| Crystal | Case | Functional | Remark | Harmonic-limit adsorption entropy at 250 °C, 1 bar [J/(mol K)] |
|---|---|---|---|---|
| amorphous HfO2 with 6.7 OH per nm² | H2O adsorbed on a full inhibitor layer of aniline (bound by aniline + OH* → C6H6N* + H2O; 4.2 per nm²), 1.19 nm² cell | r2SCAN+rVV10 | one patch of a glass that a learned potential made | -148 |
| OH-terminated wz-CoO(0001), 5.7 bridge-bonded OH per nm², a model for cobalt's native oxide | bis(cyclopentadienyl)dimethylhafnium adsorbed, supercell area of 1.40 nm² | r2SCAN+rVV10 | - | -186 |